Benchmark for Th2Ni17-type Yb2Co17

### Density
| source | value | notes |
|---|---|---|
| lab | 9.248 g/cm³ | Th2Ni17 type, X-ray density |
| DFT-r2SCAN | 9.47 g/cm³ | calculated |

### Net moment
| source | value | notes |
|---|---|---|
| lab | 1.08 μB | saturation moment per atom, Th2Ni17 type, 4.2 K |
| DFT-r2SCAN | 1.572 μB/atom | calculated |